Simulation summary

| Crystal | Symmetry | Case | Theory | Remark | Result |
|---|---|---|---|---|---|
| KHSe | I4mm | - | r2SCAN+rVV10 | - | V/N 27.3 Å^3/atom |
| YH2S2Cl | P21/m | - | PBEsol | - | conduction-band effective mass 0.75 m₀ |
| NaLiZnO2 | P3m1 | - | r2SCAN | - | a 3.273 Å; c 5.767 Å; density 3.951 g/cm^3; average nearest-neighbor distance 2.042 Å |
| Mg-Cu-In-Sn compound MgCuInSn | P3m1, no. 156 | - | r2SCAN+SOC | - | DOS near EF (about ±0.2 eV) 0.244 states/eV per atom |
| Na2MoO2Se2 | C2/c, no. 15 | on the lattice of Na2MoO2S2 | SevenNet-l3i5 (machine-learned potential) | doubtful: it relaxed to a cell whose proportions differ from the given one's by over 8%; without LO-TO splitting | highest Γ-point phonon frequency 927 cm⁻¹ |
| Sr4S2BrCl3 | Cm, no. 8 | - | PET-MAD-S 1.6 (machine-learned potential) | - | Voigt–Reuss–Hill shear modulus 12.39 GPa; VRH Young's modulus 30.91 GPa; Poisson's ratio (Voigt–Reuss–Hill average) 0.247; isotropic aggregate VP 3.390 km s⁻¹; polycrystalline shear wave velocity 1.965 km s⁻¹; Debye temperature from elastic constants 206.5 K |
| hafnium germanide HfGe | Pnma, no. 62 | - | r2SCAN | - | V/N 18.2 Å^3/atom |
| barium cadmium platinum silicide BaCd2PtSi | I4mm, no. 107 | - | r2SCAN+rVV10 | - | V/N 23.5 Å^3/atom |
| Ba3TiSe5 | I4/mcm | on the lattice of Ba3SiSe5 | PBEsol | without LO-TO splitting | highest Γ-point phonon frequency 375 cm⁻¹ |
| Ni-Ag-Sn compound NiAg4Sn | C2/m, no. 12 | on the lattice of PdAg4Sn | AM05 | - | DOS near EF (about ±0.2 eV) 0.438 states/eV per atom |
| BaYF5 | P4/mmm | -0.75% biaxial strain in the (001) plane | r2SCAN+D3(BJ) | - | V/N 13.9 Å^3/atom |
| Pd-Cu compound PdCu7 | Fm-3m, no. 225 | - | GFN1-xTB (tight binding) | - | isotropic aggregate VP 3.717 km s⁻¹; polycrystalline shear wave velocity 1.661 km s⁻¹; Debye temperature from elastic constants 231.9 K |
| LiSr2O6I | R-3, no. 148 | - | r2SCAN+D4 | - | lowest q = 0 optical phonon frequency ν_opt (minus sign if imaginary) 29.90 cm⁻¹; one-third of the trace of the high-frequency dielectric tensor 3.368; n∞ (orientational average) 1.835; ne − no -0.004 |
| Pt5Ge | C2/m | - | PBEsol | - | heat of formation -0.15 eV per atom |
| Zn2HgSeTe2 | Cm | - | r2SCAN | - | V/N 28.6 Å^3/atom |
| Ba-Hg-Ga compound Ba2Hg3Ga | Pmm2, no. 25 | - | r2SCAN | - | B0 31 GPa |
| Ta-V-Mo compound TaV2Mo5 | I4/mmm, no. 139 | - | r2SCAN | - | DOS near EF (about ±0.2 eV) 0.528 states/eV per atom |
| Ti-Ni-Al compound Ti2NiAl3 | P3m1, no. 156 | - | MS-PBEl | - | V/N 15.6 Å^3/atom |
| GePdNi2Si2 | P4mm, no. 99 | on the lattice of PtPdNi2Si2 | SCAN | - | calculated electronic band gap 0.00 eV |
| As4Se3 | R-3m, no. 166 | +1.5% uniaxial strain along [1-100] | r2SCAN+D3(BJ) | without LO-TO splitting | highest Γ-point phonon frequency 283 cm⁻¹ |
| GaAlO3 | P21/m | - | PBEsol | without LO-TO splitting | highest Γ-point phonon frequency 812 cm⁻¹ |
| SnC4Si | P1 | - | HSE06 | doubtful: the cells may differ in a second way, such as a distortion that only some of them made, so their differences needn't come from the stated change | DOS near EF (about ±0.4 eV) 0.127 states/eV per atom |
| WNi3Cu2 | P4/mmm | on the lattice of WNi3Zn2 | TPSS | - | calculated electronic band gap 0.00 eV |
| Cu2CdSnTe2S2 | Fmm2 | - | r2SCAN+D3(BJ) | - | mixing energy relative to Cu2CdSnTe4 and Cu2CdSnS4 in the I-42m structure 45.64 meV per atom |
| barium hafnium selenide Ba2HfSe4 | I4/mmm, no. 139 | - | mBEEF | - | heat of formation -1.92 eV per atom |
| Co-Cu-In compound CoCuIn3 | P3m1, no. 156 | +3% biaxial strain in the (11-20) plane | r2SCAN | - | calculated electronic band gap 0.00 eV |
| Nb-Co compound NbCo5 | F-43m, no. 216 | at 6 GPa | PBEsol+DMFT | - | largest paramagnetic-state d-shell local moment at long times 1.301 Bohr magnetons; max. instantaneous d moment 1.751 Bohr magnetons; QP mass enhancement 2.518 |
| Pb4Be2S3Se3 | C2/m, no. 12 | - | PBEsol | - | lowest q = 0 optical phonon frequency ν_opt (minus sign if imaginary) -34.11 cm⁻¹ |
| iron cadmium selenide FeCd3Se4 | P-42m, no. 111 | - | HSE06 | - | highest spin moment of any atom 3.619 Bohr magnetons |
| Si7C | P-4m2 | -0.5% biaxial strain in the (001) plane | MS1 | - | strain energy 0.613 meV per atom; average in-plane normal stress (+ tensile, − compressive) -1.095 GPa |
| PdTeO3 | P21/m | - | GW (G0W0@r2SCAN) | - | calculated minimum vertical band gap 2.116 eV |
| HfV2S2Se4 | P3m1, no. 156 | - | r2SCAN+rVV10 | - | V/N 21.2 Å^3/atom |